{"compound": "SiO2 on Si3N4", "system": "Si dangling bond (backed by three N) with P in place of the Si (charge 0; 2.1 Å into the amorphous Si3N4 from the interface; nearest its centre are P at 0.0 Å, N at 1.7 Å and N at 1.7 Å) in a stack", "method": "PBEsol on HSE06 geometries", "remark": "atoms' shifts narrowly missed their lab check; one small model of the interface", "defect-induced chemical shift of the nitrogen 1s binding energy (initial state, one atom, lower-valued of 2 environments at 1.7 Å from the defect centre) [eV]": 0.36, "initial-state N 1s BE shift due to the defect for the atom with the higher of 2 distinct values 1.7 Å from its center [eV]": 0.43, "defect-induced initial-state ΔE_B(N 1s) for one atom at a distance of 1.8 Å from the defect center [eV]": 0.19, "defect-induced initial-state ΔE_B(Si 2p) for one atom at a distance of 2.8 Å from the defect center [eV]": 0.00, "defect-induced initial-state ΔE_B(Si 2p) for one atom at a distance of 3.0 Å from the defect center [eV]": 0.00, "defect-induced chemical shift of the silicon 2p binding energy (initial state, one atom, lower-valued of 2 environments at 3.1 Å from the defect centre) [eV]": 0.01}